Computed values

atomic Zn adsorbed on Mo(110) precovered with 14.3 Zn per nm² (1.75 nm² cell) was studied in rev-vdW-DF2, where its shortest bond from adsorbate Zn to surface Zn equals 2.51 Å.